First-principles data

monoclinic AgBS2 (P2_1, #4); PET-OMat-S (machine-learned potential); ΔEf: -0.22 eV atom⁻¹